Compound & Space group & Method & Remark & Formation energy from the elements [eV atom⁻¹] & experimental value \\
\hline
rutile-type WO$_{2}$ & - & PBE & - & -1.8 & WO2 (P21/c): formation enthalpy = -137 kcal/mol \\
Nb9Ni4Ge & I4/mcm & PBE & - & -0.2 & - \\
Sc3Al2N5 & I4/mmm & BLYP & doubtful: it includes the strain energy of another functional's geometry & -1.7 & - \\
hexagonal Ru$_{2}$C$_{3}$ & P6$_{3}$/mmc & LAK & doubtful: it includes the strain energy of another functional's geometry & 0.6 & - \\
monoclinic Co$_{3}$Lu$_{2}$Si$_{5}$ & C2/c & PBE & - & -0.8 & - \\
rhombohedral Mg$_{4}$TeSe$_{3}$ & R3m & MACE-MPA-0 (machine-learned potential) & - & -1.2 & - \\
hexagonal Pb$_{9}$Co$_{2}$Gd & P6/mmm & PBE+U & - & 0.3 & - \\
cubic MoWSr$_{2}$O$_{6}$ & Fm-3m & PBEsol & doubtful & -2.5 & - \\